| crystal | system | theory | remark | O K-edge σ_abs at peak 1 of 4 [Mb] | σ_abs at O K-edge peak 2 of 4 [Mb] | absolute height of the 3rd of 4 oxygen K-edge absorption peaks [Mb] | O K-edge XAS peak cross-section (peak 4 of 4) [Mb] |
|---|---|---|---|---|---|---|---|
| amorphous-phase InGaZnO4 | O atom (neighbours Ga at 2.05 Å (which has 6 O), Zn at 2.05 Å (5 O), Ga at 2.09 Å (4 O), In at 2.15 Å (5 O); 2.85 Å from the defect) at an O vacancy (charge 0; the missing O was bonded to 2 Ga and 1 Zn; nearest metals Ga at 1.6 Å, Zn at 1.6 Å, Ga at 1.7 Å, Zn at 3.1 Å and In at 3.3 Å), 1 eV broadening, energy scale calibrated to ZnO's measured peak | r²SCAN with half a core hole | not checked against measurements; a learned potential made the glass | 1.11 | 0.96 | 0.81 | 0.48 |
| amorphous In-Ga oxide (In:Ga = 1:1) | O atom (neighbours Ga at 1.83 Å (which has 4 O), In at 2.14 Å (4 O), In at 2.17 Å (6 O); 2.18 Å from the defect) at an O vacancy (charge +2; the missing O was bonded to 1 In and 2 Ga; nearest metals Ga at 2.3 Å, Ga at 2.3 Å, Ga at 2.6 Å, Ga at 2.8 Å and In at 3.1 Å), 1 eV broadening, energy scale calibrated to ZnO's measured peak | r²SCAN with a full core hole | not checked against measurements; a learned potential made the glass | 1.15 | 0.79 | 0.58 | 0.39 |